Crystal & Symmetry & Case & Method & Remark & Result \\
\hline
the aqueous cleavage of the Si-O bond of SiF3-OPO(OH)2 (a cluster model of phosphosilicate glass) by water (helped by H3PO4) & - & 3 further explicit waters, etchant at 1 mol/L, associative path & LC-ωPBE-D3(BJ)/SMD//B3LYP-D4 & this method missed its lab check & ΔG(separated reactants → reactant complex) at 25 °C -3.3 kJ mol⁻¹; Gibbs free energy change at 25 °C from the separated reactants to transition state 1 (Si-O bond-forming step) 0.4 kJ mol⁻¹; Gibbs energy change from the separated reactants to the first intermediate (adduct) at 25 °C -22.2 kJ mol⁻¹; Gibbs energy ΔG of transition state 2 (transfer of hydrogen) relative to the infinitely separated reactants at 25 °C -11.2 kJ mol⁻¹; Gibbs free energy of the second intermediate (adduct) relative to the separated reactants at 25 °C -35.5 kJ mol⁻¹; Gibbs energy ΔG of the Si–O bond-breaking transition state TS3 at 25 °C referenced to infinitely separated reactants -6.5 kJ mol⁻¹ \\
4H-SiC & P6₃mc & interstitial Au diffusion, path: the lowest for long-range travel within one plane, charge -1 & HSE06 & a rival form or path lies close; not checked against measurements & pressure derivative of the migration barrier, dE_m/dP 3.9 Å³; slope of migration energy vs. tensile biaxial strain in the (001) plane -105 meV/%; minimum strain derivative of the migration barrier over orientations, uniaxial stress along [100] (tensile strain positive) -130 meV/%; maximum strain derivative of the migration barrier over orientations, uniaxial stress along [100] (tensile strain positive) 91 meV/% \\